Computed values

formula	space group	case	method	remark	result
Pd3Ni7 intermetallic	C2/m	-	DFT (PBEsol)	-	density of states N(E) averaged over approximately EF ± 0.2 eV 1.628 states/eV per atom; DOS spin polarization near EF -78.43 %; maximum local spin moment 0.751 Bohr magnetons
YSi2	P6/mmm	+1% uniaxial strain along [0001]	hybrid DFT (HSE06)	-	density of states N(E) averaged over approximately EF ± 0.2 eV 0.553 states/eV per atom; average Fermi velocity 7.518 10⁵ m/s; energy relative to the unstrained structure 0.671 meV atom⁻¹; uniaxial normal stress (compression negative) 0.995 GPa
Fe7Ni intermetallic	I4/mmm	-	DFT (r2SCAN)	-	density of states N(E) averaged over approximately EF ± 0.2 eV 0.407 states/eV per atom; DOS spin polarization near EF -38.00 %; G_VRH 85.06 GPa; VRH Young's modulus 221.5 GPa; elastic stiffness c11 317.5 GPa; elastic stiffness c12 93.71 GPa
IrPtGeSi	Pm	+0.75% biaxial strain in the (010) plane	DFT (r2SCAN)	-	density of states N(E) averaged over approximately EF ± 0.2 eV 0.152 states/eV per atom; energy relative to the unstrained structure 1.702 meV atom⁻¹; average in-plane stress (σxx + σyy)/2 (tensile > 0) 2.410 GPa
Pt2Ni3Pb4	P3m1	-2.25% biaxial strain in the (0001) plane, other dimensions held	MS-B86bl	-	density of states N(E) averaged over approximately EF ± 0.2 eV 0.488 states/eV per atom
NbCu2	Immm	-	hybrid DFT (HSE06)	-	density of states N(E) averaged over approximately EF ± 0.2 eV 0.298 states/eV per atom; average Fermi velocity 5.297 10⁵ m/s
niobium molybdenum chromium nitride (NbMoCr2N2)	P4mm	-1% biaxial strain in the (001) plane	DFT (PBEsol)	-	density of states N(E) averaged over approximately EF ± 0.2 eV 0.401 states/eV per atom; energy relative to the unstrained structure 5.603 meV atom⁻¹; average in-plane stress (σxx + σyy)/2 (tensile > 0) -8.233 GPa
BaYCu2Sn2 intermetallic	P-3m1	on the lattice of BaYCu2Pb2	DFT (PBEsol)	-	density of states N(E) averaged over approximately EF ± 0.2 eV 0.456 states/eV per atom
VGe2 (vanadium digermanide)	P6222	-	DFT (PBEsol)	doubtful: the average over energy may be far from the value at the Fermi level itself, and can even change the other way	density of states N(E) averaged over approximately EF ± 0.2 eV 0.625 states/eV per atom
AgCu2Cl4	P-42m	-	GFN1-xTB (tight binding)	doubtful: the average over energy may be far from the value at the Fermi level itself, and can even change the other way	density of states N(E) averaged over approximately EF ± 0.2 eV 2.558 states/eV per atom
Ag2In2GaSn3 intermetallic	C222	-1% biaxial strain in the (100) plane	HSEsol	doubtful: it relaxed to a cell whose proportions differ from the given one's by over 8%	density of states N(E) averaged over approximately EF ± 0.2 eV 0.349 states/eV per atom; energy relative to the unstrained structure 0.619 meV atom⁻¹; average in-plane stress (σxx + σyy)/2 (tensile > 0) -0.544 GPa
ReWS2Se2	P-6m2	-	r2SCAN+rVV10	-	density of states N(E) averaged over approximately EF ± 0.2 eV 0.376 states/eV per atom